DFT-HSE06 predicts that BaSc2Al2O7 [#176] (at 4.5 gigapascals) has a CBM effective mass of 0.51 mₑ.
PBEsol+D3 predicts that MgAl2SnO6 [#164] has an average volume per atom of 10.9 A^3/atom.
DFT-PBEsol predicts that VCu3 [#194] (remark: not the ground state) has a polycrystalline transverse sound velocity of 2.708 km s⁻¹ and a Θ_D (elastic) of 395.1 K.
MACE-MPA-0+D3(BJ) (machine-learned potential) gives Al6TeSe2S3 [#156] an E_form of -0.67 eV atom⁻¹.
HSE06+D3 predicts that F [R-3m] (remark: doubtful: two programs disagree under rVV10) has a computed energy band gap of 6.10 eV.
HISS+SOC gives AuAl [P213] a computed energy band gap of 0.00 eV. Experiment gives AuAl (monoclinic B31, P21/m) a band gap of 0 eV (metallic, no gap).
DFT-PBEsol predicts that Tl2CoSnTe4 [I-42m] has an average volume per atom of 29.5 A^3/atom.
HSE12 gives InBi [P4/nmm] (remark: doubtful: the k-mesh, or the interpolation on it, may be too coarse) a density of states within about 0.2 eV of the Fermi energy of 0.100 states/eV per atom.
SCAN predicts that BaVNiP2 [#119] ((001) in-plane biaxial strain of -2%) has a density of states within about 0.2 eV of the Fermi energy of 0.360 states/eV per atom, a spin polarization near E_F of 49.19 % and a maximum local spin moment of 1.208 Bohr magnetons.
DFT-PBEsol predicts that Si5NbAl2C4 [#156] has an average volume per atom of 11.2 A^3/atom.
v2-sregTM gives MnPt3 [#123] a density of states within about 0.4 eV of the Fermi energy of 0.858 states/eV per atom and a maximum local spin moment of 3.447 Bohr magnetons. In the lab, MnPt3 (Cu3Au type, Pm-3m) shows an ordered moment of 3.64 μB (for Mn, ordered state).
DFT-HSE06 gives IrCu4Ag [P3m1] (+1% uniaxial strain along [11-20]) a strain energy per atom of 0.686 meV atom⁻¹ and a uniaxial normal stress (compression negative) of 1.756 GPa.